Calculated properties

When an Ir2Ni8Zn(001) slab in C2/m (10.9 Å film) is calculated with PBEsol, the E_surf is 3.2 J m⁻².